Computed values

[transition-state theory on r2SCAN+rVV10 (no better than guessing on published processes)] TiN(111), with a full layer of NH in the places of the next N versus methylated amorphous SiO2 (a model of SiOCH), with 2.8 Si-CH3 and 1.4 OH per nm², initial uptake of bis(ethylcyclopentadienyl)ruthenium with no inhibitor, partial pressure of the precursor: 10 Pa (remark: this method missed its lab check on sticking probabilities; first steps on ideal surfaces, not a film's selectivity; one patch of a glass that a learned potential made; the limits are for a further step that takes 1 s or no time; the slab may have a lower form; this approach missed its lab check on selectivity; uptake on NH-covered TiN may be too low; uptake on SiOCH may be too high): lower limit of log10 of the uptake rate on NH-covered TiN over that on SiOCH (150 °C) = -10.7, upper limit of log10 of the uptake rate on NH-covered TiN over that on SiOCH (150 °C) = -6.8